HSE06 on r2SCAN geometries predicts that an O atom (bonded to 2 Ga and 2 Zn; 2.69 Å from the defect) at an O vacancy holding two H (charge 0; as two H on metals; the missing O was bonded to 2 In, 1 Ga and 1 Zn; nearest metals Ga at 2.1 Å, In at 2.2 Å, Zn at 2.3 Å, In at 2.5 Å and Zn at 3.2 Å) in amorphous InGaZnO4 (remark: such values missed their lab check; a learned potential made the glass) has a ¹⁷O quadrupolar coupling constant C_Q of 3.08 MHz.